## N3Rb (R-3m)
PBEsol results
theoretical smallest direct gap: 4.426 eV

## Be2Mg2Se3Te (R3m), +2% uniaxial strain along [1-100]
DD-RSH-CAM results
theoretical smallest direct gap: 2.583 eV

## CaCdOTe (P63mc)
HSE06 results
theoretical smallest direct gap: 1.369 eV
hole mass (harmonic mean over directions): 0.314 m_e
shear modulus (Hill average): 23.02 GPa
Young's modulus (Hill average): 59.96 GPa
elastic constant C11: 83.46 GPa
elastic constant C12: 38.07 GPa

## AlSe3Sn (P-31m)
HSE12s results
theoretical smallest direct gap: 1.576 eV

## AuRbS (Cmcm)
LDA results
theoretical smallest direct gap: 1.983 eV

## CsK2P (Fm-3m)
HSE06 results
theoretical smallest direct gap: 1.914 eV

## Ba2PbSe4Sr (P2/m), biaxially strained by +1.5% in the (001) plane
evGW0@r2SCAN results
theoretical smallest direct gap: 3.206 eV

## SrGe2Se3 (P-3m1)
GW (G0W0@PBE) results
theoretical smallest direct gap: 1.176 eV

## InLiPdZr (F-43m)
SCAN results
theoretical smallest direct gap: 1.366 eV

## CsF6GaSn (P1)
CAM-B3LYP results
remark: doubtful: this method may have relaxed the cell to another structure than the given one
theoretical smallest direct gap: 9.120 eV

## AgCl4Li3 (R3m), biaxially strained by +2% in the (0001) plane
PBEsol results
theoretical smallest direct gap: 2.585 eV

## Ga4AlPSb4 (R3m)
HISS results
remark: doubtful
theoretical smallest direct gap: 0.231 eV

## chalcopyrite CdSiAs2 (I-42d), +2% biaxial strain in the (100) plane, other dimensions held
HISS results
theoretical smallest direct gap: 1.668 eV
energy relative to the unstrained cell: 9.395 meV/atom
mean in-plane stress, positive in tension: 3.053 GPa
measured: unstrained CdSiAs2 (I-42d): band gap 1.52 eV

## Ga4MgP4S (R3m)
LDA results
theoretical smallest direct gap: 1.152 eV

## Br2Ca4NP (P2/m)
HSE06 results
theoretical smallest direct gap: 2.187 eV

## CdTe (P4_2/mnm)
DD-r2SCANH results
theoretical smallest direct gap: 2.018 eV
measured: CdTe (F-43m): band gap 1.56 eV (0 K)